Computed values

[r2SCAN meta-GGA] Sr₂Pd₃Ga₄Sn (space group P4̄m2, No. 115): bulk modulus = 79 GPa
[r2SCAN meta-GGA] Sc3Pt2Au (space group P4/mmm): bulk modulus = 138 GPa
[r2SCAN meta-GGA] Ru₂TaIn (space group P4/mmm, No. 123): bulk modulus = 222 GPa
[r2SCAN meta-GGA] HfRh₆As₄ (space group P6̄m2, No. 187): bulk modulus = 198 GPa
[r2SCAN meta-GGA] YS₂ (space group P2₁/c, No. 14): bulk modulus = 85 GPa
[r2SCAN meta-GGA] Cu4Au (space group I4/m): bulk modulus = 161 GPa
[r2SCAN meta-GGA] Y6Ni2In (space group Immm): bulk modulus = 59 GPa
[r2SCAN meta-GGA] Ta3Mn2Fe (space group P4/mmm): bulk modulus = 241 GPa